DFT results

Mg2HgCdS4 (I-42m), Hg vacancy | r2SCAN with HSE06 band edges (remark: further charges may be stable) | zero-phonon line for electron capture in charge state -1 1.05 eV | lattice reorganization energy λ (e⁻ capture, initial q = -1) 0.60 eV | ⟨ħω⟩ (e⁻ capture, initial q = -1) 29 meV | Huang–Rhys factor S (lower bound, electron capture, q = -1) 20.6 | classical activation energy for non-radiative electron capture by a centre of charge -1 0.09 eV | luminescence peak if a centre of charge -1 captures an electron radiatively 0.45 eV
Zr6RuTe2(10-10) surface (P-62m), outermost layer Zr, subsurface Te | r2SCAN meta-GGA | outward displacement of the outermost Zr atoms relative to the slab centre -0.39 Å